{"compound": "gaseous InMe2F", "system": "name: fluorodimethylindium", "method": "G0W0@ωB97X-D3(BJ)//ωB97X-D3(BJ)", "binding energy of occupied level 1 counted down from the HOMO, degenerate levels counted once [eV]": 10.1}